{"compound": "Pr10Sb3Te3", "space_group": "P-62m, hexagonal", "method": "r2SCAN", "unscreened plasma frequency ωp from the r²SCAN functional [eV]": 2.95, "line resistivity at 8 nm linewidth and 300 K (square cross-section, r2SCAN) [uOhm cm]": 30.2, "electrical resistivity due to phonon scattering at 77 K, calculated with Ziman's formula and the r2SCAN functional [uOhm cm]": 8.33, "τ_Drude (300 K, r2SCAN) [fs]": 13.4, "phonon-limited temperature coefficient of resistivity α (r2SCAN, 300 K) [% per K]": 0.346, "ratio of the largest to the smallest principal resistivity calculated with r2SCAN": 2.83}
{"compound": "Ag3Cd", "space_group": "I4/mmm, tetragonal", "method": "r2SCAN", "unscreened plasma frequency ωp from the r²SCAN functional [eV]": 9.29, "line resistivity at 8 nm linewidth and 300 K (square cross-section, r2SCAN) [uOhm cm]": 14.0, "electrical resistivity due to phonon scattering at 77 K, calculated with Ziman's formula and the r2SCAN functional [uOhm cm]": 0.61, "τ_Drude (300 K, r2SCAN) [fs]": 19.4, "phonon-limited temperature coefficient of resistivity α (r2SCAN, 300 K) [% per K]": 0.344, "ratio of the largest to the smallest principal resistivity calculated with r2SCAN": 1.00}
{"compound": "Ca2Pt7InP3", "space_group": "I-4m2, tetragonal", "method": "r2SCAN", "unscreened plasma frequency ωp from the r²SCAN functional [eV]": 2.51, "line resistivity at 8 nm linewidth and 300 K (square cross-section, r2SCAN) [uOhm cm]": 70.3, "electrical resistivity due to phonon scattering at 77 K, calculated with Ziman's formula and the r2SCAN functional [uOhm cm]": 13.43, "τ_Drude (300 K, r2SCAN) [fs]": 10.6, "phonon-limited temperature coefficient of resistivity α (300 K) [% per K]": 0.360, "ratio of the largest to the smallest principal resistivity calculated with r2SCAN": 6.45}
{"compound": "Th2Pd", "space_group": "I4/mcm, tetragonal", "method": "the bands' velocities (r²SCAN, with PBEsol's spin-orbit correction)", "unscreened plasma frequency ωp from the r²SCAN functional [eV]": 3.36}
{"compound": "Tb2PtGa4Si2", "space_group": "I4/mmm, tetragonal", "method": "r2SCAN", "unscreened plasma frequency ωp from the r²SCAN functional [eV]": 4.72, "line resistivity at 8 nm linewidth and 300 K (square cross-section, r2SCAN) [uOhm cm]": 37.1, "electrical resistivity due to phonon scattering at 77 K, calculated with Ziman's formula and the r2SCAN functional [uOhm cm]": 5.46, "τ_Drude (300 K, r2SCAN) [fs]": 6.5, "phonon-limited temperature coefficient of resistivity α (300 K) [% per K]": 0.363, "ratio of the largest to the smallest principal resistivity calculated with r2SCAN": 3.21}
{"compound": "Nd5ThSb6", "space_group": "C2/m, monoclinic", "method": "r2SCAN", "unscreened plasma frequency ωp from the r²SCAN functional [eV]": 2.92, "line resistivity at 8 nm linewidth and 300 K (square cross-section, r2SCAN) [uOhm cm]": 77.5, "electrical resistivity due to phonon scattering at 77 K, calculated with Ziman's formula and the r2SCAN functional [uOhm cm]": 4.41, "τ_Drude (300 K, r2SCAN) [fs]": 23.6, "phonon-limited temperature coefficient of resistivity α (r2SCAN, 300 K) [% per K]": 0.351, "resistivity anisotropy ρ_max/ρ_min": 1.04}
{"compound": "thorium hexaboride", "space_group": "Pm-3m, cubic", "method": "r2SCAN", "unscreened plasma frequency ωp from the r²SCAN functional [eV]": 6.59, "line resistivity at 8 nm linewidth and 300 K (square cross-section, r2SCAN) [uOhm cm]": 21.2, "electrical resistivity due to phonon scattering at 77 K, calculated with Ziman's formula and the r2SCAN functional [uOhm cm]": 0.89, "τ_Drude (300 K, r2SCAN) [fs]": 17.3, "phonon-limited temperature coefficient of resistivity α (r2SCAN, 300 K) [% per K]": 0.480, "ratio of the largest to the smallest principal resistivity calculated with r2SCAN": 1.00}
{"compound": "CaPt3B", "space_group": "P4mm, tetragonal", "method": "the bands' velocities (r²SCAN, with PBEsol's spin-orbit correction)", "unscreened plasma frequency ωp from the r²SCAN functional [eV]": 4.41}